Simulation summary

With vdW-DF-cx, we obtain for a sheet of CdCl2 (R-3m) (1 layer) an electron affinity of 3.72 eV. With PBE, we obtain for Al6As5P (Cm) a lattice parameter a of 6.972 Å, a b-axis length of 12.08 Å, a c of 6.972 Å, a crystal density of 3.405 g/cm^3, a mean nearest-neighbor separation of 2.442 Å and a lattice angle β of the conventional cell of 109.5 degrees.